{"formula": "monoclinic HfO2", "sg": "P21/c", "case": "Sc on Hf's site next to Ti on Hf's site, charge 0, spin 1/2, about C1 symmetry, nucleus: Sc with 7 O at 2.12 to 2.32 Å, part of the defect, 2.19 Å from the atom with the most spin", "xc": "PBEsol on HSE06 geometries", "remark": "not checked against measurements; a lower, rearranged state exists", "nuclear quadrupole coupling constant of ⁴⁵Sc [MHz]": 13.9}
{"formula": "HfZrO4", "sg": "Pc", "case": "N on O's site next to Sc on Hf's site, polar orthorhombic phase, Hf and Zr in alternate (001) planes, charge +3, spin 1/2, on the O site with 2 Hf and 1 Zr at a mean 2.11 Å, about C1 symmetry, nucleus: Sc with 6 O at 1.96 to 2.25 Å and 1 N at 2.29 Å, part of the defect, 2.29 Å from the atom with the most spin", "xc": "PBEsol on HSE06 geometries", "remark": "not checked against measurements", "nuclear quadrupole coupling constant of ⁴⁵Sc [MHz]": -31.3}
{"formula": "gallium nitride (GaN)", "case": "Fe_Ga–Sc_Ga complex, charge +1, spin 2, about C1 symmetry, nucleus: Sc with 4 N at 2.04 to 2.13 Å, part of the defect, 3.2 Å from the atom with the most spin", "xc": "DD-PBE0 on HSE06 geometries", "remark": "not checked against measurements", "nuclear quadrupole coupling constant of ⁴⁵Sc [MHz]": -7.78}
{"formula": "4H-SiC", "sg": "P63mc", "case": "Sc on Si's site, 4H polytype, charge 0, spin 1/2, on the quasi-cubic site of Si, about Cs symmetry, nucleus: Sc with 4 C at 2.10 to 2.16 Å, part of the defect, 2.16 Å from the atom with the most spin", "xc": "PBEsol on HSE06 geometries", "remark": "not checked against measurements", "nuclear quadrupole coupling constant of ⁴⁵Sc [MHz]": -8.32}
{"formula": "cubic Y2O3", "sg": "Ia-3", "case": "Sc on Y's site, charge +1, spin 1/2, on the Y site with 6 O at a mean 2.28 Å, about C1 symmetry, nucleus: Sc with 6 O at 2.07 to 2.29 Å, part of the defect, 2.29 Å from the atom with the most spin", "xc": "DD-PBE0 on HSE06 geometries", "remark": "not checked against measurements", "nuclear quadrupole coupling constant of ⁴⁵Sc [MHz]": -23.2}